Au₅CuSn₆(112̄0) surface (P3̄1m, #162), film thickness 11.2 Å
functional: DFT-PBEsol
surface formation energy: 0.7 J/m^2

Mg₂Cd₂S₃Se(010) surface (Cm, #8), film thickness 4.1 Å
functional: PET-OMat-S (machine-learned potential)
surface formation energy: 0.3 J/m^2

Ta2MoO6 (P42/mnm), (001) surface, 12.8 Å film
functional: r²SCAN+rVV10
surface formation energy: 2.7 J/m^2

ScCuSe₂(112̄0) surface (P3m1, #156), film thickness 7.8 Å
functional: DFT-PBEsol
surface formation energy: 0.6 J/m^2

Ru₃CoNi₂(010) surface (Cm, #8), film thickness 7.8 Å
functional: DFT-r2SCAN
remark: doubtful: it includes the strain energy of another functional's geometry
surface formation energy: 2.6 J/m^2

MgNb₂Ir₂(100) surface (P4/mbm, #127), film thickness 15.3 Å
functional: HSEsol
remark: doubtful: it includes the strain energy of another functional's geometry
surface formation energy: 2.9 J/m^2

TiMo(100) surface (Pmmn, #59), film thickness 4.4 Å
functional: DFT-r2SCAN
surface formation energy: 2.4 J/m^2

ZrIn2Ga (I4/mmm), (100) surface, 4.1 Å film
functional: PET-OMAD-S (machine-learned potential)
surface formation energy: 1.3 J/m^2

Ni₃Sb₂As₂(010) surface (P2₁/c, #14), film thickness 15.9 Å
functional: HISS
remark: doubtful: it includes the strain energy of another functional's geometry
surface formation energy: 0.8 J/m^2

CdAs2 (P41212), (001) surface, 10.3 Å film
functional: HISS
remark: doubtful: it includes the strain energy of another functional's geometry
surface formation energy: 0.4 J/m^2

CoNi₂(001) surface (Immm, #71), film thickness 14.7 Å
functional: MEAM (force field)
surface formation energy: 2.0 J/m^2

ordered Hf₀.₅Zr₀.₅O₂(110) surface (I4₁/amd, #141), film thickness 7.1 Å
functional: DFT-HSE06
surface formation energy: 1.3 J/m^2

BaCuAs(100) surface (I4₁md, #109), film thickness 6.6 Å
functional: DFT-PBEsol
surface formation energy: 0.9 J/m^2

Ru₂NiGeSi₂(110) surface (P4/mmm, #123), film thickness 4.2 Å
functional: DFT-r2SCAN
surface formation energy: 1.3 J/m^2

chalcopyrite CuBSe₂(110) surface, film thickness 9.3 Å
functional: DFT (LDA)
remark: doubtful: it includes the strain energy of another functional's geometry
surface formation energy: 0.5 J/m^2

RhAl₃(112̄0) surface (P6₃/mmc, #194), film thickness 4.3 Å
functional: r²SCAN+D3(BJ)
surface formation energy: 1.7 J/m^2

TaTi2C3 (P-3m1), (10-10) surface, 10.7 Å film
functional: SevenNet-0 (machine-learned potential)
surface formation energy: 3.6 J/m^2

SrAl₂TiO₆(100) surface (C2/c, #15), film thickness 7.8 Å
functional: AM05
remark: doubtful: it includes the strain energy of another functional's geometry
surface formation energy: 0.6 J/m^2

Ta₄SiSe₈(001) surface (F4̄3m, #216), film thickness 15.5 Å
functional: PET-MAD-S 1.6 (machine-learned potential)
surface formation energy: 0.3 J/m^2

Pt3Cu2 (R-3m), (0001) surface, 10.8 Å film
functional: DFT-PBEsol
surface formation energy: 1.3 J/m^2

CaZnP(110) surface (C2/m, #12), film thickness 14.9 Å
functional: DFT-PBEsol
surface formation energy: 1.1 J/m^2

UAu₂(101̄0) surface (P6/mmm, #191), film thickness 4.1 Å
functional: GAM
remark: not the ground state; doubtful: it includes the strain energy of another functional's geometry
surface formation energy: 0.7 J/m^2

CaYO₂Cl(010) surface (C2/m, #12), film thickness 3.9 Å
functional: DFT-PBEsol
surface formation energy: 0.7 J/m^2

Ru₂CuO₆(100) surface (P4₂/mnm, #136), film thickness 6.7 Å
functional: vdW-DF
remark: doubtful: it includes the strain energy of another functional's geometry
surface formation energy: 1.1 J/m^2